Calculated properties

1. zincblende BP, F_i: r2SCAN with HSE06 band edges (remark: a lower state may be missing) most positive thermodynamically stable charge state 1 e, q_min (lowest stable charge state) -1 e
2. GaSb, P_Ga: r2SCAN+rVV10 with HSE06 band edges (remark: a charge may not be stable) most positive thermodynamically stable charge state 2 e
3. alpha-Ga2O3, Y_Ga: HSE (remark: the carriers may be the host's own; a charge may not be stable; a further charge may be stable) most positive thermodynamically stable charge state 2 e
4. AlSb, Ru_i: HSE (remark: a lower state may be missing; this method missed its lab check) most positive thermodynamically stable charge state 1 e
5. GeSi3 (P-4m2), Rh_Ge, alloy with an ordered atomic arrangement: DD-RSH-CAM (remark: this method missed its lab check) most positive thermodynamically stable charge state 1 e, q_min (lowest stable charge state) -1 e
6. MgO (Fm-3m), Au on Mg's site: r2SCAN with HSE06 band edges (remark: a further charge may be stable; this method missed its lab check) most positive thermodynamically stable charge state 3 e, q_min (lowest stable charge state) -1 e
7. 4H-SiC, Zr_C, Wyckoff 2a site, 4-fold coordinated by Si, mean neighbour distance 1.89 Å: HSE (remark: a charge may not be stable) most positive thermodynamically stable charge state 4 e
8. corundum (Al2O3), Ag_i: HSE (remark: a lower state may be missing; the guest may have taken a host atom's site; a charge may not be stable; the carriers may be the host's own; this method missed its lab check) most positive thermodynamically stable charge state 4 e
9. zinc-blende GaP (F-43m), Ti on Ga's site: HSE (remark: this method missed its lab check) most positive thermodynamically stable charge state 1 e, q_min (lowest stable charge state) -1 e
10. Si2CN4 (Aea2), P_C: r2SCAN with HSE06 band edges (remark: a further charge may be stable; this method missed its lab check) most positive thermodynamically stable charge state 1 e, q_min (lowest stable charge state) -1 e
11. cubic Y2O3, Ti_i: r2SCAN with HSE06 band edges (remark: a lower state may be missing; a further charge may be stable) most positive thermodynamically stable charge state 4 e, q_min (lowest stable charge state) 1 e
12. AlAs, Li_i: DD-RSH-CAM (remark: a lower state may be missing; this method missed its lab check) most positive thermodynamically stable charge state 1 e, q_min (lowest stable charge state) 0.00 e
13. zincblende AlP (F-43m), Na_i: r2SCAN with HSE06 band edges (remark: a lower state may be missing) most positive thermodynamically stable charge state 1 e, q_min (lowest stable charge state) 0.00 e
14. B-Ta2O5, Pb_Ta: r2SCAN with HSE06 band edges (remark: this method missed its lab check) most positive thermodynamically stable charge state 1 e, q_min (lowest stable charge state) -3 e
15. 2H-WS2 (P6_3/mmc), H_i: DD-RSH-CAM (remark: not checked against measurements) most positive thermodynamically stable charge state 1 e, q_min (lowest stable charge state) -1 e
16. C (Fd-3m), S on C's site: DD-RSH-CAM most positive thermodynamically stable charge state 2 e, q_min (lowest stable charge state) -1 e